- AgCu7 (P4/mmm), (110) surface, 7.4 Å film: LDA (remark: doubtful: it includes the strain energy of another functional's geometry) surface energy 2.06 J/m²
- JBW zeolite SiO2, neutral O vacancy (VO) (site 1 of 4), supercell of 36 atoms, under silicon-rich conditions: PBEsol defect formation energy 1.58 eV
- Fe3Ni4Ga (I4/mmm): SevenNet-l3i5 (machine-learned potential) volume 11.4 Å³ per atom
- LiRhS2 (P-3m1), (10-10) slab, 6.2 Å thick film: PBEsol+DMFT largest lasting moment of a d shell in the paramagnet 0.045 μB, largest instantaneous moment of a d shell 1.191 μB
- NaLiPbGeCl6 (R3): r2SCAN bulk modulus 12 GPa
- ordered In0.375Ga0.625N (Pm), neutral In vacancy (VIn) (site 1 of 3), periodic cell with 32 atoms: r2SCAN net spin moment of the cell 3 μB, largest spin moment on one atom 0.673 μB
- Ca2PtAu (Amm2), neutral antisite Ca on the Au sublattice (CaAu), periodic cell with 24 atoms: HSE06 density of states within about 0.4 eV of the Fermi level 0.356 states/eV per atom
- TlSe-type In0.5Ga0.5Te, (100) slab, 8.3 Å thick film: r2SCAN mean distance to the nearest neighbour 2.820 Å, distance between the film's outermost nuclei 7.119 Å, shortest distance between two atoms 2.612 Å